Computed values

transition-state theory on RPBE//r2SCAN+rVV10 run on Si(100)(2×1)-Br, one Br atop each dimer atom, etch step (*Si)2(*SiBr)SiBr + Br2(g) → (*Si)2SiBr2 + *SiBr2 (Br2 breaking the Si-Si dimer bond), A = 1.18 nm² per surface cell (remark: r2SCAN+rVV10 missed its lab check on barriers; a lower path may exist) finished: log10 of the gas-surface reaction rate per open site in s⁻¹ at 1 Torr and 25 °C, gas phase as the initial state = -27.8, log10 of the gas-surface reaction rate per open site in s⁻¹ at 1 Torr and 250 °C, gas phase as the initial state = -15.0, log10 of the gas-surface reaction rate per open site in s⁻¹ at 1 Torr and 600 °C, gas phase as the initial state = -8.1
transition-state theory on ωB97M-V//r2SCAN+rVV10 with a CCSD(T) cluster correction run on α-cristobalite SiO2(101) with 4.9 single silanols per nm², reaction O-SiMe3* + NH3 → O-H* + SiMe3(NH2) (inhibitor's displacement; following O-H* + SiMe3(NMe2) → O-SiMe3* + HNMe2; the grafted Si is bonded to one O of the surface), 1.63 nm² cell (remark: not checked against measurements; a higher saddle may lie on the way) finished: common logarithm of the barrier-crossing frequency per free site, in s⁻¹, from the gas at 1 Torr and 100 °C = -15.1, common logarithm of the barrier-crossing frequency per free site, in s⁻¹, from the gas at 1 Torr and 200 °C = -11.6, common logarithm of the barrier-crossing frequency per free site, in s⁻¹, from the gas at 1 Torr and 300 °C = -9.3, common logarithm of the barrier-crossing frequency per free site, in s⁻¹, from the gas at 1 Torr and 400 °C = -7.7, log10 of the rate coefficient in s⁻¹ for crossing the barrier out of the adsorbed state at 100 °C = -12.4, log10 of the rate coefficient in s⁻¹ for crossing the barrier out of the adsorbed state at 200 °C = -7.3